First-principles data

| crystal | system | functional | remark | result |
|---|---|---|---|---|
| one added water molecule (whole or as two hydroxyls) in amorphous InGaZnO4 of low density (5.24 g/cm³) | Fermi level at the conduction band minimum, against water vapour | DFT-HSE06 | a learned potential made the glass; not checked against measurements, and a related check on crystals missed; without dispersion | standard deviation over sites beside voids of the formation energy (charge 0, as two hydroxyls) 0.22 eV; standard deviation over sites beside voids of the formation energy (charge 0, as a whole molecule) 0.23 eV |
| α-cristobalite SiO2(101) surface with 4.9 single silanol groups per nm² | O atom (in Br2HHfO; bonded to H and Hf; donating an H bond to O) of the adsorbed product of the step O-HfBr3* + H2O → O-HfBr2(OH)* + HBr (earlier: HfBr4 binds at O-H and loses Br as HBr), adsorbed at a surface density of 0.61 × 10¹⁴ per cm² | r2SCAN ΔSCF on r2SCAN+rVV10 geometries | not checked against measurements; the product may have lower forms | EB(O 1s) − EB(O 1s of O bonded to 2 H in gas-phase H2O) -2.96 eV; ΔBE_initial(O 1s) vs. O bonded to 2 H in H2O(g) -0.12 eV; screening contribution to the O 1s binding energy shift with respect to O bound to 2 H atoms in gaseous H2O -2.84 eV |